DFT results

With TASK, we obtain for a Si vacancy near the interface of nitrided SiO2 on Si0.75Ge0.25(110) strained to Si (depth in Si0.75Ge0.25 = 8.5 Å relative to interface 1, first-shell neighbours 3×Ge, 1×Si) (remark: one site in one model; the same calculation in HSE06 missed its lab check) an effective correlation energy U (charge +1) of 0.21 eV, an effective correlation energy U (charge 0) of 0.62 eV, an effective correlation energy U (charge -1) of 0.36 eV and an effective correlation energy U (charge -2) of 0.34 eV. With TASK, we obtain for V_Ga near the interface of SiO2 on the polar faces of Al0.25Ga0.75N (0.8 Å into the Al0.25Ga0.75N from interface 1, the metal face, (0001), of Al0.25Ga0.75N against SiO2, at a site bonded to 3 N + 1 O) (remark: one site in one model; includes a wider rearrangement of the stack; not converged with the cell's size; the same calculation in HSE06 missed its lab check) an effective correlation energy U (charge 0) of -0.19 eV, an effective correlation energy U (charge -1) of -0.52 eV and an effective correlation energy U (charge -2) of 1.11 eV. With HISS, we obtain for a-In-Ga-Zn-O (In:Ga:Zn = 3:2:1) containing an O_i defect (site in which it sits as a peroxide ion with charge 0, the two O atoms having In neighbours at 2.28, 2.43, 2.49 Å and at 2.14, 2.20, 2.43 Å respectively) (remark: a learned potential made the glass; not checked against measurements, and a related check on crystals missed; a single hole may be bound too weakly; one site in one model; a lower form of another sort isn't counted) an effective correlation energy U of -0.22 eV. Calculations on a Si vacancy near the SiO2/4H-SiC(1-100) interface (at a depth of 5.5 Å in the 4H-SiC from interface 1, site bound to 4 C) with r2SCAN (remark: one site in one model; the same calculation in HSE06 missed its lab check) yield an effective correlation energy U (charge -2) of 0.44 eV and an effective correlation energy U (charge -3) of 0.44 eV. With r2SCAN, we obtain for an In vacancy near the Al2O3/As-terminated In0.5Ga0.5As(001) interface (5.4 Å deep in In0.5Ga0.5As at the lower interface 2, As-terminated In0.5Ga0.5As(001)/Al2O3, 4 As neighbours) (remark: one site in one model; the same calculation in HSE06 missed its lab check) an effective correlation energy U (charge -1) of 0.84 eV and an effective correlation energy U (charge -2) of -0.24 eV. With HSE06, we obtain for an O vacancy near an interface of the Hf0.5Zr0.5O2/SiO2/Si(001) stack (lower Si(001)/a-SiO2 interface (interface 4), 2.2 Å into the a-SiO2, site bonded to 2 Si) (remark: one site in one model; a nearby site is lower; a lower state of another sort isn't counted; this method missed its lab check) an effective correlation energy U (charge +1) of 0.29 eV. With TASK, we obtain for P on In's site near the interface of Al2O3 on In-terminated InP(001) (0.4 Å into the InP from interface 1, the upper cation-terminated (001) face of InP against Al2O3, at a site bonded to 3 O + 2 P) (remark: one site in one model; includes a wider rearrangement of the stack; a charge may be bound only by the small cell; the same calculation in HSE06 missed its lab check) an effective correlation energy U (charge +1) of -1.16 eV. Calculations on near-interface Ge_Hf in an a-HfO2/a-SiO2 stack (site in the amorphous HfO2 film, 0.1 Å off interface 2, CN = 7 (O)) with TASK (remark: one site in one model; includes a wider rearrangement of the stack; not converged with the cell's size; the same calculation in HSE06 missed its lab check) yield an effective correlation energy U (charge -1) of -0.88 eV. Calculations on interstitial Si near the interface of HfO2/SiO2 on Si(001) (1.3 Å into the amorphous HfO2 from interface 2, the first interface of SiO2 with HfO2, bonded to 1 Hf + 3 O at charge +2, bonded to 3 O + 1 Si at charge 0) with TASK (remark: one site in one model; includes a wider rearrangement of the stack; its depth differs with its charge; the same calculation in HSE06 missed its lab check) yield an effective correlation energy U (charge +1) of 0.00 eV. With HISS, we obtain for near-interfacial H_i defect in an a-ZrO2/a-Al2O3 stack (site in a-ZrO2 at 1.6 Å from interface no. 2, bound to 1 O in the +1 state and to 2 Zr in the -1 state) (remark: one site in one model; the H stays a proton, with its electrons on the stack's own atoms; its depth differs with its charge; the same calculation in HSE06 missed its lab check) an effective correlation energy U (charge 0) of -2.69 eV. Calculations on a vacant N site near the interface of Si3N4 on both polar faces of GaN (interface 2: N-polar GaN(000-1) against Si3N4, site 6.0 Å into GaN with 4 Ga neighbours) with HISS (remark: one site in one model; the same calculation in HSE06 missed its lab check) yield an effective correlation energy U (charge +2) of -0.04 eV, an effective correlation energy U (charge +1) of 2.64 eV and an effective correlation energy U (charge 0) of 0.09 eV. With TASK, we obtain for an O vacancy near the interface of amorphous Al2O3 on monolayer WSe2 (site in the amorphous Al2O3 film, 2.1 Å off interface 1, CN = 3 (Al)) (remark: one site in one model; not converged with the cell's size; a lower structure may be missing; the same calculation in HSE06 missed its lab check) an effective correlation energy U (charge +1) of -0.94 eV.